Simulation summary

Formula, Symmetry, Case, Method, Result
tetragonal AgTi₂, I4/mmm, "Si substituting for Ti, 1 of 18 replaced", r2SCAN+SOC, average DOS within approximately ±0.4 eV of the Fermi level 0.739 states/eV per atom
monoclinic KLaSe₄Si, P2₁, "In substituting for Si, 1 of 4 replaced", DFT-r2SCAN, substitution energy 1.37 eV